DFT results

Pb substituting for Bi in a sheet of Bi2Sb2S3Te3 (1 in 4) was studied in HSE12 (remark: doubtful), where its ionization potential equals 5.57 eV.

IrGaGe2 (Cmcm) was studied in vdW-DF3-opt2, where its theoretical band gap equals 0.00 eV.

Within r2SCAN+D3(BJ), a neutral Al-on-Mg antisite (next to 12 Mg) in Mg14CuAl (P-6m2) (48-atom cell) is found to have a density of states within about 0.4 eV of the Fermi energy of 0.330 states/eV per atom.

A Ga substitutional on In in TaNbIn (No. 107) (1/9 substitution) was studied in PBEsol, where its density of states within about 0.4 eV of the Fermi energy equals 0.826 states/eV per atom.